Cs4Co2Se3SF2 in Cm was studied in r2SCAN+rVV10 (remark: doubtful), where its electron effective mass equals 1.21 m_e.
A neutral O interstitial in Ge8S3Se5 in P1 (32-atom cell) was studied in B1WC, where its calculated widest gap near the Fermi level equals 1.828 eV and its calculated gap between filled and empty levels equals 1.828 eV.
orthorhombic Li4OBrCl in Cmcm was studied in CAM-B3LYP, where its calculated band gap equals 9.5 eV.
Within GGA-PBEsol, tetragonal ThRh4B4 in P42/nmc is found to have a lattice constant a of 5.332 Å and a lattice constant c of 7.494 Å. When ThRh4B4 (P42/nmc) is measured, a = 5.356, c = 7.538 Å (single crystal, 293 K, single-crystal X-ray diffraction).
a trigonal Sc3Zn2Ga(11-20) slab in P-3m1 (9.3 Å thick film) was studied in HSE06, where its density of states within about 0.2 eV of the Fermi level equals 0.725 states/eV per atom.
orthorhombic YNiGe2 in Cmcm was studied in r2SCAN+rVV10, where its density of states within about 0.2 eV of the Fermi level equals 0.376 states/eV per atom.
The (110) surface of In2AsSb in Pmc21 (15.4 Å film) was studied in HSE06, where its ionization potential equals 5.0 eV.
Within r2SCAN+SOC, orthorhombic PbO2 in Pnma (remark: doubtful: the average over energy may be far from the value at the Fermi level itself, and can even change the other way) is found to have a density of states within about 0.4 eV of the Fermi level of 0.543 states/eV per atom.
Within LDA, a neutral La-on-Mg antisite (site 2 of 2) in Mg2La in P63/mmc (36-atom cell) is found to have a density of states within about 0.4 eV of the Fermi level of 1.083 states/eV per atom.
Cd incorporated on the Zn sublattice (Cd_Zn) (site 3 of 3) in monoclinic Zn3PBrI2 in Pm (sublattice concentration 1/12) was studied in r²SCAN, where its lattice constant a equals 6.912 Å, its lattice constant b equals 4.139 Å, its lattice constant c equals 7.137 Å, its mean distance from the doped site to its 2 nearest neighbours equals 2.481 Å and its change in volume per atom equals 2.137 %.
Within r²SCAN, Na incorporated on the Mg sublattice (Na_Mg) in lithium niobate-type MgTiO3 (sublattice concentration 1/8) is found to have a net spin moment of the cell of 1 μB and a largest spin moment on one atom of 0.132 μB.
The (001) surface of LaZrCu in Cmcm (7.4 Å film) was studied in r2SCAN+D3(BJ), where its work function equals 3.5 eV.